DFT results

Calculations on Ba2SrCaC4O12 in Pm with r2SCAN+D4 yield a calculated band gap of 5.3 eV.
Calculations on MgCd2O3 in No. 164 ((0001) in-plane biaxial strain of -1.5%) with M08-HX yield a calculated band gap of 5.4 eV.
Calculations on Zn3SiGe2P6 in No. 5 with r2SCAN+SOC yield a calculated band gap of 0.6 eV.
Calculations on GaAl2P2N in No. 44 with DFT-LDA yield a calculated band gap of 0.8 eV.
Calculations on Ta2Se3 in No. 11 ((100) in-plane biaxial strain of +2.4%) with HSE12s+SOC yield a calculated band gap of 0.0 eV.
Calculations on In4Ga2P5As in P3m1 with HSE06 hybrid DFT yield a calculated band gap of 0.9 eV.
Calculations on K3AlP2 in No. 72 ((001) in-plane biaxial strain of +2.4%) with vdW-DF-cx yield a calculated band gap of 0.9 eV.
Calculations on ZrWN2 in No. 174 with HISS yield a calculated band gap of 0.0 eV.
Calculations on Sc2GaN3 in Pmmm with HSE06 hybrid DFT yield a calculated band gap of 1.7 eV.
With PBEsol+D3(BJ), we obtain for KMg4SbBi2 in No. 123 (+2.4% uniaxial deformation along [001]) a calculated band gap of 0.5 eV.
Calculations on Ca2La4CoNi3 in Cm (-2% biaxial strain in the (001) plane) with HSE12s yield a calculated band gap of 0.0 eV.
Calculations on CaP2O6 in No. 12 with DFT-LDA yield a calculated band gap of 5.1 eV.